## NaSnBr3 (R3c)
r²SCAN+rVV10 results
crystallographic density D_x: 3.91 g/cm^3
atomisation energy per atom: 3.00 eV per atom

## In3N (#167)
r2SCAN meta-GGA results
crystallographic density D_x: 7.61 g/cm^3
E_compound − E_competing phases: 367 meV atom⁻¹
atomisation energy per atom: 2.68 eV per atom
DOS at the Fermi level: 0.41 per eV per atom

## Ga2PdSe4 (#227)
r²SCAN+rVV10 results
crystallographic density D_x: 6.18 g/cm^3
E_compound − E_competing phases: 232 meV atom⁻¹
atomisation energy per atom: 3.42 eV per atom
DOS at the Fermi level: 0.91 per eV per atom

## CuSi2W (#123)
r2SCAN meta-GGA results
crystallographic density D_x: 9.51 g/cm^3
E_compound − E_competing phases: 307 meV atom⁻¹
atomisation energy per atom: 5.23 eV per atom
DOS at the Fermi level: 0.42 per eV per atom

## Cr3Cu3Nb4 (#164)
r2SCAN meta-GGA results
crystallographic density D_x: 8.07 g/cm^3
E_compound − E_competing phases: 83 meV atom⁻¹
atomisation energy per atom: 4.71 eV per atom
DOS at the Fermi level: 0.49 per eV per atom

## Fe3NS2 (P1)
r2SCAN meta-GGA results
crystallographic density D_x: 4.38 g/cm^3
E_compound − E_competing phases: 43 meV atom⁻¹
atomisation energy per atom: 4.49 eV per atom

## CCrNb (#129)
r2SCAN meta-GGA results
crystallographic density D_x: 7.19 g/cm^3
E_compound − E_competing phases: 43 meV atom⁻¹
atomisation energy per atom: 6.23 eV per atom
DOS at the Fermi level: 0.35 per eV per atom

## Au2Co2Se5 (#6)
r²SCAN+rVV10 results
crystallographic density D_x: 8.72 g/cm^3
E_compound − E_competing phases: 38 meV atom⁻¹
atomisation energy per atom: 3.68 eV per atom
DOS at the Fermi level: 0.22 per eV per atom

## MgO4Sc2 (#227)
r2SCAN meta-GGA results
crystallographic density D_x: 3.54 g/cm^3
E_compound − E_competing phases: 45 meV atom⁻¹
atomisation energy per atom: 6.58 eV per atom

## TiMoSi2 (Pmc21)
r2SCAN meta-GGA results
crystallographic density D_x: 5.82 g/cm^3
E_compound − E_competing phases: 79 meV atom⁻¹
atomisation energy per atom: 5.48 eV per atom
DOS at the Fermi level: 0.32 per eV per atom

## CCr6N3 (#146)
DFT (PBEsol) results
crystallographic density D_x: 6.83 g/cm^3
E_compound − E_competing phases: 51 meV atom⁻¹
DOS at the Fermi level: 0.98 per eV per atom

## Mg2MoSe6Sn (#2)
r²SCAN+rVV10 results
crystallographic density D_x: 5.28 g/cm^3
E_compound − E_competing phases: 77 meV atom⁻¹
atomisation energy per atom: 3.80 eV per atom
DOS at the Fermi level: 0.20 per eV per atom